First-principles data

Within HSE06, a C atom (bonded to 3 C at 1.51 to 1.53 Å; 0.5 Å from the defect's centre; 3.4 Å into the 4H-SiC from the interface at the C face (000-1) of 4H-SiC) at a Si vacancy (charge +2; 3.9 Å into the 4H-SiC from the interface at the C face (000-1) of 4H-SiC) in a stack of SiO2 on the polar faces of 4H-SiC (model 4) (remark: one small model of the interface; atoms move off their sites) is found to have an intrinsic-atomic-orbital (IAO) charge of C (ground state) of 0.19 e.